TiTcRhSn [F-43m] by r2SCAN => ε″ (interband, 3 eV) 30, ε″ (interband, 5 eV) 9.0
Ni15CuZn4 [P4/mmm] by r2SCAN => average QTAIM charge of Ni -0.09 e, average QTAIM charge of Cu 0.05 e, average QTAIM charge of Zn 0.32 e